Calculated properties

formula & symmetry & theory & result \\
\hline
Au$_{2}$Ag$_{3}$Cu$_{2}$ & #65 & DFT-r2SCAN & number of electrons in occupied 3d states per Cu atom 9.8; mean energy of the filled copper 3d states measured from the Fermi level -2.54 eV; number of electrons in occupied 4d states per Ag atom 9.9; mean energy of the filled silver 4d states measured from the Fermi level -4.78 eV; number of electrons in occupied 5d states per Au atom 9.8; mean energy of the filled gold 5d states measured from the Fermi level -4.68 eV \\
In$_{2}$AuSc & #139 & DFT-r2SCAN & elastic modulus c$_{11}$ 128 GPa; elastic modulus c$_{12}$ 46.9 GPa; elastic modulus c$_{13}$ 66.9 GPa; elastic modulus c$_{33}$ 119 GPa; elastic modulus c$_{44}$ 43.8 GPa; elastic modulus c$_{66}$ 17.6 GPa \\
Zn$_{2}$PbF$_{6}$ & #162 & DFT-HSE06 & theoretical band gap 5.68 eV \\
Cu2NpRuO8 & Cmmm & r2SCAN+U & total magnetic moment per atom 0.08 μB per atom \\
PtLa$_{6}$Se$_{5}$ & #12 & r2SCAN+rVV10 & imaginary dielectric function ε$_{2}$ (interband only) at 3 eV 3.5; imaginary dielectric function ε$_{2}$ (interband only) at 5 eV 8.8 \\
CrYPoO$_{6}$ & #163 & DFT-r2SCAN & E(VB) − E(VB−1) in the spin channel of the valence-band maximum 0.00 eV \\
AlMoSc & #38 & DFT-r2SCAN & CIELAB lightness L* 80; colour parameter a* 0.00; colour coordinate b* 0.00; chroma (C*$_{ab}$) 1 \\
LiPdAlF6 & P-31c & DFT-HSE06 & theoretical band gap 4.51 eV \\
Zn$_{5}$Cu$_{4}$ & #139 & DFT-r2SCAN & optical absorption per unit volume of a small spherical particle in water between 400 and 700 nm 17 μm²/μm³; optical absorption per unit volume of a small spherical particle in water between 700 and 1350 nm 1.8 μm²/μm³ \\
Sr2Ni4BiSb3 & P-4m2 & DFT-r2SCAN & N(E$_{F}$) 0.55 per eV per atom \\
delafossite AgLuO$_{2}$ & - & DFT-r2SCAN & electron eff. mass (ab plane) 0.83 m₀; conduction-band effective mass along c 0.32 m₀ \\
Nb$_{2}$ScSr$_{3}$O$_{9}$ & #164 & DFT-r2SCAN & bare Drude plasma energy 2.85 eV; smallest principal value of unscreened ħω_p 2.74 eV; energy of the lowest plasmon mode 1.29 eV; above-plasmon transparency window width 3.14 eV; solar absorptance at zero transmittance 73 %; T$_{lum}$ (film thickness 10 nm) 97 % \\
InCuY$_{2}$Te$_{4}$ & #63 & r2SCAN+rVV10 & average Bader charge of Y 1.84 e; average Bader charge of Cu 0.16 e; average Bader charge of In 0.60 e; average Bader charge of Te -1.11 e \\
Al$_{7}$Cu$_{2}$Ca$_{3}$ & #166 & DFT-r2SCAN & imaginary dielectric function ε$_{2}$ (interband only) at 0.5 eV 85; imaginary dielectric function ε$_{2}$ (interband only) at 0.75 eV 46; imaginary dielectric function ε$_{2}$ (interband only) at 1 eV 33; imaginary dielectric function ε$_{2}$ (interband only) at 1.25 eV 29; imaginary dielectric function ε$_{2}$ (interband only) at 1.5 eV 24; imaginary dielectric function ε$_{2}$ (interband only) at 2 eV 21 \\
Rb3NaV2Br9 & C2/m & r2SCAN+U+rVV10 & energy above hull (E$_{hull}$) 47 meV per atom; mass density 4.05 g/cm^3 \\
TlNpO$_{5}$C & #194 & DFT-r2SCAN & absolute local spin moment on Np including SOC 1.49 μB \\